First-principles data

According to PBEsol, Zn2HgSeTe2 (I-4m2, no. 119) (remark: without LO-TO splitting) has a maximum zone-center phonon frequency (no LO-TO splitting) of 191 cm⁻¹.